At the r2SCAN level, an Ir substitutional on Al in ordered Ga0.125Al0.875N (Cm) (atomically ordered alloy, substitution at the 4b Wyckoff site, 4 neighbouring N atoms, average site–N distance 1.89 Å) (remark: this charge state isn't settled) shows a minimum Ir–N interatomic distance in charge state -2 of 2.00 Å and an iridium displacement from the lattice site in the -2 charge state of 0.49 Å.
At the harmonic transition-state theory on optB88-vdW//rev-vdW-DF2 level, F loss from TaF5* to give TaF4* and F* on the Si-terminated (10-12) facet of TaSi2 already carrying 15.7 Si adatoms per nm² (1.53 nm² of surface per periodic cell) (remark: the same calculation in rev-vdW-DF2 missed its lab check on clean surfaces' barriers; the layer has a lower arrangement that the search missed; the surface itself rearranges; the layer is metastable) shows a log10 of the reactive sticking coefficient at 300 °C of 0.0.
At the r2SCAN with semicore states level, a Ga atom (bonded to 4 O at 1.79 to 1.89 Å) (the lower in coupling of 2 such) in amorphous oxide of Ga and Zn in the atomic ratio 5:1 (defect-free quenched configuration #3) (remark: such values missed their lab check; a learned potential made the glass) shows a NQCC C_Q for Ga-71 of -27.6 MHz.
At the LAK on r2SCAN geometries level, cubic SrTiO3 (Pm-3m) containing 6.2×10²⁰ cm⁻³ substitutional Mo on Ti sites (3.7% site fraction) (periodic array of neutral dopants, at the undoped r2SCAN lattice, site symmetry 4/mmm, no spin-orbit coupling) (remark: not checked against measurements; another form is close in energy, and other methods may prefer it) shows a VBM energy of the doped crystal relative to the pristine VBM, after alignment at the host cores of -0.026 eV, a valence-band-edge spectral weight after doping of 100 %, a Mo share of the VB edge of 0.0 % and a VBM spin splitting (minority − majority) of 0.002 eV.
At the PBEsol with a finer k-mesh on r2SCAN+rVV10 geometries level, the TiC/o-Hf0.5Zr0.5O2/TiC stack in short circuit ((001)-oriented Pca2_1 film, Ti-terminated (111) electrodes) (8 cation planes thick, ordered alloy, rock-salt TiC strained to fit the film, abrupt single-domain model, polarization counted from cubic fluorite, polarized from bottom to top, with one O moved from the film's outermost layer into the electrode at the bottom interface, one per 79 Å², neutral cell) (remark: the same calculation in r2SCAN+rVV10 missed its lab check; an electrode reconstructed; the defect may be spread over several sites; the film became distorted at an interface) shows an energy to transfer that O atom into the electrode of 1.02 eV.
According to r2SCAN, I trapped at a vacancy of Si in RuSi (Pm-3m) (I next to 8 Ru and 6 Si) (remark: not checked against measurements; the small cell strains the interstitial, raising its energy) has a binding energy Eb between the vacancy and the I interstitial (zero-point vibrations omitted, positive if binding is favourable) of 6.22 eV and a vacancy trapping energy of interstitial iodine with zero-point correction (positive when trapping is favorable) of 6.22 eV.
According to HSE06, an O vacancy with 2 H atoms added near the interface between orthorhombic Hf0.5Zr0.5O2(100) and amorphous SiO2 (at a depth of 3.0 Å in orthorhombic Hf0.5Zr0.5O2, measured from interface 1) (remark: one site in one model; the passivant doesn't stay bonded at the defect; its depth differs with its charge) has a net spin moment of the cell at charge +4 of 0.00 Bohr magnetons.
According to HISS, B on C's site with added H near the interface of SiO2 on 4H-SiC(11-20) (2.2 Å into the 4H-SiC from interface 1) (remark: one site in one model; a metastable level in HSE06; the same calculation in HSE06 missed its lab check) has an E(+1/0) − EV in terms of the 4H-SiC valence band edge of 0.46 eV.
At the LDA + Kubo-Greenwood on PBEsol geometries level, randomly distributed substitutional Si on Zr sites in zirconium disilicide (Cmcm) (5.9 defects per 100 lattice sites, i.e. 18% of the Zr sublattice, static lattice, directionally averaged) (remark: many defects may have changed form on relaxing; not fully relaxed) shows a ρ0 of 138 micro-ohm cm and a concentration-normalised residual resistivity of the defects of 23 μΩ cm per % of sites.
According to PBEsol on HSE06 geometries, a Hg substitutional on Ti in tetragonal strontium titanium oxide (I4/mcm) (q = -1, S = 1/2, approximately C1 symmetry) (remark: this charge is never the stable one; some of the distortion may be the host's own) has a net unpaired spin on all mercury atoms combined of 0.24 electrons, a net unpaired spin on all oxygen atoms combined of 0.71 electrons, a net unpaired spin on all strontium atoms combined of -0.01 electrons and a net unpaired spin on all titanium atoms combined of 0.06 electrons.
According to HSE06, a P substitutional on Ge complexed with a Hf substitutional on Ge in hexagonal germanium oxide (lowest-energy configuration for each charge state) (remark: not checked against measurements) has a minimum eigenvalue of the elastic dipole tensor P(q = +1), electron chemical potential at the VBM (positive for a defect that expands the host) of -2.1 eV, an intermediate principal value of the force dipole tensor (elastic dipole, positive for dilation of the crystal) in the +1 charge state, EF at the valence band top of 2.6 eV and a maximum eigenvalue of the elastic dipole tensor Pij for q = +1 and EF = E_VBM (positive = expansive) of 5.7 eV.
At the (RPA+rSE)@PBEsol//r2SCAN+rVV10 level, the reaction O(surface) + 2 HF(g) → 2 F(surface) + H2O(g) on initially bare anatase TiO2(001), after replacing 7.0 O per nm² by 2 F each (1.28 nm² cell) (remark: not checked against measurements; rSE may overbind here; the starting surface has a lower form) shows an average reaction energy from zero to this coverage of -1.93 eV.
At the PBEsol on rescaled r2SCAN geometries level, an extra Ar atom in amorphous Ti35Al15N50 (in one cell, at the most stable site, with nearby atoms Ti 2.44, Al 2.70, N 2.70, N 2.76, Ti 2.89, Ti 3.03 Å away, without zero-point energy) (remark: not checked against measurements; the glass itself settled at a site, which makes this unsure; a most stable site has a host atom moved to another place, and a lower one may have been missed; a learned potential made the glass) shows a lowest solution energy per atom vs. Ar gas of 2.12 eV.
At the r2SCAN+rVV10 level, a Cl atom (bonded to Si, and to Hf of the surface; accepting an H bond from O; one of 2 alike) of intact adsorbed SiCl4 on HfO2(001) (monoclinic, hydroxylated, bridging OH at 7.6 nm⁻²) (adsorbed at an areal density of 0.95/nm²) shows a chlorine–silicon bond length of 2.35 Å, a distance from adsorbate Cl to the bonded surface Hf atom of 2.83 Å, a H-bond distance as acceptor, measured to the H on the donor O of 2.46 Å and a height z (z = 0 at the top heavy atom of the adsorbate-free surface) of 1.3 Å.
At the ωB97X-D3(BJ) level, the homogeneous gas reaction in which MoBr4 oxidatively adds H2O to afford MoH(OH)Br4 (remark: a species has a lower, rearranged form; the path may end in a higher isomer of the product) shows a net atomic charge of Mo in the product from Hirshfeld population analysis of 0.62 e.
According to r2SCAN, tantalum trialuminide (I4/mmm) (D0₂₂ lattice under equibiaxial tension in (001), out-of-plane stress relaxed) has an average biaxial true stress at 0.8% equibiaxial strain of 2.71 GPa, an average biaxial true stress at 2% equibiaxial strain of 6.36 GPa, an average biaxial true stress at 4% equibiaxial strain of 11.5 GPa, an average biaxial true stress at 6% equibiaxial strain of 15.5 GPa, an average biaxial true stress at 8% equibiaxial strain of 18.6 GPa and an average biaxial true stress at 10% equibiaxial strain of 21.0 GPa.